Calculations on HfTaTi2Se8 [Cm, No. 8] with r²SCAN yield a mean density of states in a window of roughly ±0.4 eV centred on EF of 0.379 states/eV per atom.
With HSE12, we obtain for the HfZr2MoC4 (010) surface [C2/m, No. 12] (6.4 Å thick film) a work function of 3.58 eV.
With GGA-PBEsol, we obtain for Rh4InSn6 [I-42m, No. 121] an average volume per atom of 20.7 Å^3/atom.
Calculations on the W2Cr (110) surface [I4/mmm, No. 139] (10.8 Å thick film) with r²SCAN yield a work function of 4.84 eV.
With HSE, we obtain for a neutral V_Ta center in Zr3TaC2N2 [R-3m, No. 166] (32-atom cell, chemical potentials of the pure elements) (remark: doubtful: it includes the strain energy of another functional's geometry) a defect formation energy of 6.49 eV.
With MACE-MPA-0 (machine-learned potential), we obtain for a Sr_La center in Cs2LaLuS4 [P-3m1, No. 164] (site fraction 1/4) an energy of substitution of 1.79 eV.
With r²SCAN, we obtain for ZrTiSi2O8 [I-4m2, No. 119] an average volume per atom of 10.4 Å^3/atom.
With TM, we obtain for a Ga_In center (site 7 of 7) in In7P2As4Sb [Cm, No. 8] (site fraction 1/21) (remark: doubtful: it includes the strain energy of another functional's geometry) an energy of substitution of -0.16 eV.